DFT results

Calculations on orthorhombic Pt₅PdB₂ in Immm with DFT (PBEsol) yield a Debye temperature derived from elastic moduli of 274.6 K.
Calculations on orthorhombic cadmium aluminum oxide (CdAl₂O₄) in Imma (on the lattice of CdFe2O4) with HSE06 hybrid DFT yield a Debye temperature derived from elastic moduli of 570.1 K.
Calculations on monoclinic Ru₆AgRh in P2/m with DFT (PBEsol) yield a Debye temperature derived from elastic moduli of 494.9 K.
Calculations on Ta3SnC in Cmcm with r2SCAN meta-GGA yield a Debye temperature derived from elastic moduli of 283.1 K.
Calculations on orthorhombic Sc₃MgO in Cmcm with SevenNet-0 (machine-learned potential) (remark: doubtful: it relaxed to a cell whose proportions differ from the given one's by over 8%) yield a Debye temperature derived from elastic moduli of 437.3 K.
Calculations on monoclinic Mo₈Nb₂Ta in C2/m with DFT (PBEsol) yield a Debye temperature derived from elastic moduli of 424.6 K.
With EAM (force field), we obtain for CoNi4Fe3 in I4/mmm a Debye temperature derived from elastic moduli of 390.5 K.
With DFT (PBEsol), we obtain for monoclinic NbHfAgC in P2/m a Debye temperature derived from elastic moduli of 386.3 K.
With r2SCAN meta-GGA, we obtain for rhombohedral Pt₂TiZrSi₂ in R3m a Debye temperature derived from elastic moduli of 360.9 K.
Calculations on orthorhombic NbW₅Ta in Fmm2 with DFT (PBEsol) yield a Debye temperature derived from elastic moduli of 352.2 K.
Calculations on tetragonal CuAg in P4/mmm with DFT (PBEsol) yield a Debye temperature derived from elastic moduli of 286.9 K.
Calculations on cubic Cd₃Cr in Pm3̄m with r2SCAN meta-GGA (remark: not the ground state) yield a Debye temperature derived from elastic moduli of 211.1 K.
With PET-MAD-S 1.6 (machine-learned potential), we obtain for hcp copper a Debye temperature derived from elastic moduli of 341.1 K. As measured, Cu (Fm-3m) has a Debye temperature of 343 K (low-temperature value).
With PET-MAD-S 1.6 (machine-learned potential), we obtain for rhombohedral copper indium ditelluride (CuInTe₂) in R3m a Debye temperature derived from elastic moduli of 186.3 K. Experiment gives CuInTe2 (chalcopyrite, I-42d) a Debye temperature of 195 K.
With DFT (PBEsol), we obtain for orthorhombic Ca₄SSe₃ in Cmmm a Debye temperature derived from elastic moduli of 358.7 K.
Calculations on NbMo6Cr in Cmmm with DFT (PBEsol) yield a Debye temperature derived from elastic moduli of 464.5 K.
With DFT (PBEsol), we obtain for hexagonal PtTiSi in P6̄2m a Debye temperature derived from elastic moduli of 426.1 K.
With r2SCAN meta-GGA, we obtain for trigonal SnMgCl₆ in P312 a Debye temperature derived from elastic moduli of 299.3 K.
Calculations on monoclinic Al₂GaInO₆ in Cm with DFT (PBEsol) yield a Debye temperature derived from elastic moduli of 386.6 K.
With r2SCAN meta-GGA, we obtain for rhombohedral LiGe₂ in R3̄m a Debye temperature derived from elastic moduli of 316.5 K.
Calculations on hexagonal BiPd₂Te in P6̄m2 with r2SCAN meta-GGA yield a Debye temperature derived from elastic moduli of 190.8 K.
With EAM (force field), we obtain for monoclinic Al₃Co₂Fe₇ in Cm a Debye temperature derived from elastic moduli of 471.9 K.
With r2SCAN meta-GGA, we obtain for orthorhombic Ni₄Ir₂MoW in Amm2 a Debye temperature derived from elastic moduli of 399.7 K.
With DFT (PBEsol), we obtain for tetragonal RhNb in P4/mmm a Debye temperature derived from elastic moduli of 393.0 K.
Calculations on trigonal InGeO₃ in P3̄1m with r2SCAN meta-GGA yield a Debye temperature derived from elastic moduli of 411.1 K.
Calculations on monoclinic Ru₂CaSrO₆ in C2/m with r2SCAN meta-GGA yield a Debye temperature derived from elastic moduli of 568.5 K.
With r2SCAN meta-GGA, we obtain for orthorhombic Ni₃Y₂ in Cmce (on the lattice of Sc2Ni3) a Debye temperature derived from elastic moduli of 321.1 K.
With rev-vdW-DF2, we obtain for hexagonal BiSF in P6₃mc (on the lattice of BiSeF) a Debye temperature derived from elastic moduli of 146.6 K.
Calculations on Ga5ScN6 in Pmm2 (on the lattice of Ga5AlN6) with DFT (PBEsol) yield a Debye temperature derived from elastic moduli of 547.7 K.
With DFT (PBEsol), we obtain for rhombohedral CdIn₂MgCl₆ in R3 a Debye temperature derived from elastic moduli of 136.0 K.
With PET-OMat-S (machine-learned potential), we obtain for orthorhombic Rh₂CrZr in Pmmm a Debye temperature derived from elastic moduli of 352.4 K.
Calculations on monoclinic CoCaGe in C2/m (at 6 GPa) with PET-OMAD-S (machine-learned potential) yield a Debye temperature derived from elastic moduli of 331.0 K.